Calculated properties

With optB88-vdW//rev-vdW-DF2, we obtain for the reaction Ru(dmpd)2* → Ru(CH3C(CH)CHC(CH2)CH3)(dmpd)* + H* on Ru(0001) precovered with 10.1 H per nm² (1.59 nm² cell, dmpd: 2,4-dimethylpentadienyl) (remark: the same calculation in rev-vdW-DF2 missed its lab check on clean surfaces' barriers; the barrier may be too high, as the path starts above the reactants' lowest state; the search may have missed a lower arrangement of the layer; only an estimate, as no saddle converged) an activation energy (Ea) relative to the adsorbed reactant state of 0.66 eV.

With RPBE//rev-vdW-DF2, we obtain for MoF6* → MoF5* + F* on Mo(111) (remark: the saddle is mainly another motion than the bond's breaking) an activation energy (Ea) relative to the adsorbed reactant state of 0.35 eV and a transition-state level on the energy profile, with the gas-phase reactant as zero of -2.26 eV.

Calculations on the reaction Zn(acac)* → Zn* + acac* on Rh(111) (acac: acetylacetonate) with RPBE//rev-vdW-DF2 yield an activation energy (Ea) relative to the adsorbed reactant state of 0.60 eV.